DFT results

PtAg6 (#166) by DFT-r2SCAN => volume 17.0 Å³ per atom
Sc3Mg3Pd2 (#189) by DFT-r2SCAN => volume 20.6 Å³ per atom